Calculated properties

1. amorphous Hf0.81La0.13Si0.06Ox: r2SCAN with HSE06's shift (remark: a learned potential made the glass) calculated Tauc gap 5.584 eV, real part of the refractive index at 633 nm 2.035
2. amorphous Ta2O5, Y on Ta's site, mean over sites: HSE06 (remark: this method missed its lab check; a learned potential made the glass) vertical charge transition level above the VBM, charge -1 to -2 3.16 eV, vertical transition level (-1 → -2), depth below the conduction band minimum 1.73 eV
3. amorphous Fe0.75Co0.15B0.1: r²SCAN (remark: a learned potential made the glass; some cells are partly ordered) mass density ρm 7.67 g cm⁻³
4. amorphous Al52Ta18Ti17Si13 oxide: r2SCAN+rVV10 (remark: a learned potential made the glass) 300 K min. thermal conductivity (Cahill-Pohl) 1.2 W/(m K), Cahill–Pohl κ_min in the high-temperature limit 1.4 W/(m K), compressional wave velocity 6.17 km s⁻¹, transverse sound velocity 3.33 km s⁻¹